Calculated properties

Hartree-Fock predicts that Ba4SrAu2S4O4 (Immm) has a calculated band gap of 8.18 eV.